{"formula": "cubic BN", "case": "silicon substituting for boron, charge +1, atom: B with 4 N at 1.54 to 1.57 Å, 2.6 Å from the defect", "xc": "PBEsol ΔSCF on r2SCAN geometries", "remark": "such values missed their lab check, which had only other elements", "core-level B 1s binding-energy shift (relative to the perfect crystal) [eV]": 0.84}